{"compound": "inverse perovskite La3InO", "system": "(100) face", "method": "r2SCAN+rVV10", "surface energy [J/m2]": 1.1}
{"compound": "MgAuZn2", "space_group": "I4/mmm", "method": "DFT-r2SCAN", "density [g/cm³]": 9.33, "energy above competing phases [meV/atom]": 57, "cohesive energy [eV/atom]": 2.28, "states at Fermi level [per eV per atom]": 0.19}
{"compound": "Ge5Te6", "space_group": "R-3m", "method": "optB86b-vdW", "volume [Å³/atom]": 27}
{"compound": "K3InP2", "space_group": "Ibam", "system": "(110) face", "method": "DFT-r2SCAN", "surface energy [J/m2]": 0.3}
{"compound": "LaAuTe2", "space_group": "Pbcm", "method": "DFT-r2SCAN", "density [g/cm³]": 8.19}
{"compound": "Cr2SiO4", "space_group": "Fddd", "method": "DFT-HSE06", "formation energy [eV/atom]": -2.4}
{"compound": "Ti4SiC2", "space_group": "Cmcm", "method": "DFT-r2SCAN", "surface energy of the lowest termination of the easiest face at the C-rich limit [J/m²]": 1.96, "work function of the lowest termination of the easiest face at the C-rich limit [eV]": 4.16}
{"compound": "WNi3", "space_group": "Pmmn", "system": "(001) face, sites: 1", "method": "RPA, on RPBE's structures", "adsorption energy of H2O in the RPA [eV]": -0.45, "adsorption energy of NH3 in the RPA [eV]": -0.94, "adsorption energy of H2O less that of NH3 in the RPA [eV]": 0.49}